- bare TiN(100) surface, reaction [C4H9S]* + RuCpEt(CO)2 → [C4H9S]Ru(C5H5)Et(CO)* + CO (RuCpEt(CO)2 = dicarbonyl(cyclopentadienyl)(ethyl)ruthenium) at a full inhibitor layer of butanethiol (bound by BuSH → C4H9S* + ½ H2; 5.6 per nm²), A = 1.78 nm², P = 10 Pa: transition-state theory on optB88-vdW//r2SCAN+rVV10 (remark: not checked against measurements; from a constrained structure, not a true saddle; its electronic state is in doubt; the final products' energy is unknown; the reference layer relaxed to a lower form; with estimated vibrations) log10(r_net / s⁻¹) per site at 150 °C, competing reactions neglected -60.8, log10(r_net / s⁻¹) per site at 250 °C, competing reactions neglected -49.6, log10(r_net / s⁻¹) per site at 350 °C, competing reactions neglected -41.9
- amorphous HfO2 surface bearing 6.7 OH groups per nm², reaction Mo(cht)(CO)3 → Mo(cht)(CO)2* + CO (Mo(cht)(CO)3 = tricarbonyl(cycloheptatriene)molybdenum), slab cell with a surface area of 1.19 nm²: rev-vdW-DF2//r2SCAN+rVV10 (remark: not checked against measurements; one patch of a glass that a learned potential made) final-state energy with products adsorbed, relative to reactants at infinite separation 0.29 eV, E(separated products) − E(separated reactants) 0.50 eV, by-product desorption energy 0.21 eV
- W(110) (clean surface), reaction [C6H5N]H* + SiH3(NiPr2) → [C6H5N]SiH3* + HNiPr2 (SiH3(NiPr2) = (diisopropylamino)silane) at a full inhibitor layer of aniline (bound by aniline → C6H6N* + ½ H2; 2.7 per nm²), slab cell with a surface area of 1.48 nm²: r2SCAN+rVV10 (remark: an unconfirmed saddle; other bonds change too) net Bader charge of the reacting H atom at the TS 0.44 e, net Bader charge of the reacting Si atom at the TS 1.67 e
- amorphous SiO2 with 4.1 OH per nm², tris(cyclopentadienyl)lanthanum adsorbed on a full inhibitor layer of (dimethylamino)trimethylsilane (bound by SiMe3(NMe2) + H* → SiC3H9* + C2H7N; 2.8 per nm²), 1.45 nm² cell, gas at 10 Pa: transition-state theory on ωB97M-V//r2SCAN+rVV10 (remark: not checked against measurements; one patch of a glass that a learned potential made; the slab has a lower form; with estimated vibrations) base-10 logarithm of the equilibrium fractional coverage of the intact adsorbate at 250 °C, without reactions -5.0
- bare Ru(0001), tetrakis(dimethylamido)hafnium adsorbed on a full inhibitor layer of benzenethiol (bound by PhSH → C6H5S* + ½ H2; 1.9 per nm²), less one molecule per cell,, 1.57 nm² cell: transition-state theory on r2SCAN+rVV10 (remark: not checked against measurements; the inhibitors move aside, over an unknown barrier; with estimated vibrations) Arrhenius activation energy of molecular desorption at 250 °C 2.94 eV, log10 of the pre-exponential for desorption of the adsorbed molecule without reaction, in s⁻¹, at 250 °C 23.6, log10 of the molecular desorption rate constant in s⁻¹ at 150 °C -11.5, log10 of the molecular desorption rate constant in s⁻¹ at 250 °C -4.8, log10 of the molecular desorption rate constant in s⁻¹ at 350 °C -0.2
- Cu(100) (clean surface), reaction Ru(tmm)(CO)3 → Ru(tmm)(CO)2* + CO* (Ru(tmm)(CO)3 = tricarbonyl(trimethylenemethane)ruthenium), slab cell with a surface area of 1.01 nm²: optB88-vdW//r2SCAN+rVV10 (remark: not checked against measurements) reaction energy to the adsorbed products relative to the separated reactants (annealed surface) -1.50 eV